* Al2Ga2PAs3 [R3m]: PBE volume 22.9 Å³/atom
* AgCuMn2As2 [P-4m2]: PBE density of states within about 0.2 eV of the Fermi level 0.559 states/eV per atom, spin polarisation near the Fermi level -21.25 %, largest spin moment on one atom 3.145 μB